Computed values

[SevenNet-l3i5 (machine-learned potential)] W₄Nb₇Mo (No. 139): G_VRH = 41.78 GPa, modulus of elasticity (Hill average) = 118.0 GPa, second-order elastic constant C11 = 286.7 GPa, second-order elastic constant C12 = 204.8 GPa, second-order elastic constant C13 = 190.9 GPa, second-order elastic constant C33 = 278.0 GPa
[LDA] TiIr₂In (No. 139): cell volume per atom = 15.2 Å3/atom
[PET-MAD-S 1.6 (machine-learned potential)] Nb₂W₃Mo₄ (No. 164), biaxially strained by -1% in the (0001) plane: min. optical phonon freq. at Γ (imag. as negative) = 101.2 cm^-1
[HSE06] SrSnF6 (R-3), on the lattice of BaSnF6 (remark: doubtful): calculated energy gap = 7.14 eV
[LDA] NaHS (sodium bisulfide) (No. 87), biaxially strained by -2.4% in the (001) plane: cell volume per atom = 14.9 Å3/atom
[HSE06] CsLi₃Cl₄ (No. 65): cell volume per atom = 23.8 Å3/atom
[r2SCAN] In₃AlSb₄ (No. 6): cell volume per atom = 33.6 Å3/atom
[vdW-DF-cx] ScSe (P63/mmc): formation energy per atom = -1.72 eV per atom
[r2SCAN] Hg₃SSe₂ (No. 156), uniaxial strain ε = -2.4% along [112̄0]: cell parameter a = 4.326 Å, cell length c = 21.27 Å, volumetric mass density = 7.773 g/cc, mean nearest-neighbour distance = 2.624 Å, shortest Hg–neighbor distance in the first coordination shell = 2.564 Å, distance from mercury to the furthest atom in its first coordination sphere = 2.688 Å
[HSE06] Al5P3As2 (R3m): min. optical phonon freq. at Γ (imag. as negative) = 63.63 cm^-1
[r2SCAN] Lu₂MoO₆ (No. 121): m_e* = 2.64 m₀
[r2SCAN] orthorhombic AgCNS (No. 58), biaxially strained by -3% in the (001) plane: distance from silver to the furthest atom in its first coordination sphere = 2.196 Å
[HSE06] CdZrCu₄ (No. 216): bulk modulus = 125 GPa
[SCAN] Hf₃ZrC₂N₂ (No. 99), in the Hf₃TiC₂N₂ lattice: mean density of states in a window of roughly ±0.2 eV centred on E_F = 0.179 states/eV per atom
[r2SCAN] GaAl₂P₂Sb (No. 119), 4 GPa: cell parameter a = 3.962 Å, cell length c = 16.87 Å, volumetric mass density = 3.854 g/cc, mean nearest-neighbour distance = 2.397 Å, shortest Al–neighbor distance in the first coordination shell = 2.362 Å, distance from aluminum to the furthest atom in its first coordination sphere = 2.567 Å
[PBEsol] MgZrAuZn (F-43m), on the lattice of MgZrAuAg (remark: without LO-TO splitting): ω_max(Γ) = 234 cm^-1
[r2SCAN] Na₂PbSnCl₆ (No. 146): cell parameter a = 7.293 Å, cell length c = 18.67 Å, volumetric mass density = 3.386 g/cc, mean nearest-neighbour distance = 2.728 Å, shortest Cl–neighbor distance in the first coordination shell = 2.701 Å, distance from chlorine to the furthest atom in its first coordination sphere = 3.065 Å
[r2SCAN] ScCuSi (No. 189), in the ScRuSi lattice: mean nearest-neighbour distance = 2.569 Å, mean Cu-site bond distance (CN = 4) = 2.523 Å
[r2SCAN] Zn₃NCl₂I (No. 6): calculated minimum direct energy gap = 1.849 eV
[r2SCAN] Ga₄Te₃Se₃ (No. 1), 8 GPa (remark: doubtful: two programs disagree under PBEsol): cell length c = 6.709 Å
[r2SCAN] In₂Ga₂PSb₃ (No. 8), 3 GPa: min. optical phonon freq. at Γ (imag. as negative) = 36.61 cm^-1
[optB88-vdW] Sr2CuO3 (Immm): min. optical phonon freq. at Γ (imag. as negative) = 118.8 cm^-1
[PBEsol] Sr₂SbCl (No. 166) (remark: doubtful): m_e* = 0.39 m₀
[PBEsol] K4SSe (R-3m): G_VRH = 9.31 GPa, modulus of elasticity (Hill average) = 23.96 GPa, second-order elastic constant C11 = 30.54 GPa, second-order elastic constant C12 = 12.38 GPa, second-order elastic constant C13 = 13.14 GPa
[LAK] NiCo₃ (No. 221): magnetization M = 1.63 Bohr magnetons per atom
[WC] InAl₂N₃ (No. 164): calculated energy gap = 2.49 eV
[HISS] MgLa₂SnO₆ (No. 148), uniaxial strain ε = +1.6% along [0001]: calculated minimum direct energy gap = 7.406 eV, strain-induced change in total energy = 2.330 meV/atom, stress along the uniaxial loading direction (positive for tension) = 3.621 GPa
[HSE06] ScPt2Cd (I-4m2): calculated energy gap = 0.00 eV
[SG4] Nb₆Mo₂WPt₃ (No. 71): formation energy per atom = -0.20 eV per atom
[r2SCAN] Sn2HfSiO8 (Cmmm): formation energy per atom = -2.56 eV per atom
[PET-OMat-S+D3(BJ) (machine-learned potential)] Zn2SSe (R3m): cell volume per atom = 21.0 Å3/atom
[r2SCAN] AuCuGa₂O₄ (No. 187), 4 GPa: min. optical phonon freq. at Γ (imag. as negative) = 47.50 cm^-1